First-principles data

When the (010) surface of TiCoP (space group Pnma, No. 62) (5.3-Å-thick slab) is calculated with HSE, the theoretical E_g is 0.00 eV.
When the (100) surface of TaRhSi (space group Pnma, No. 62) (9.5-Å-thick slab) is calculated with r²SCAN+D3(BJ), the theoretical E_g is 0.00 eV.
We ran GGA-PBEsol on the (101̄0) surface of LaNi₂Ga (space group P6₃/mmc, No. 194) (10.8-Å-thick slab) and found that its theoretical E_g is 0.00 eV.
When W₄MnCr₇Ge₂Si₂ (space group Fmm2, No. 42) is calculated with r²SCAN, the theoretical E_g is 0.00 eV.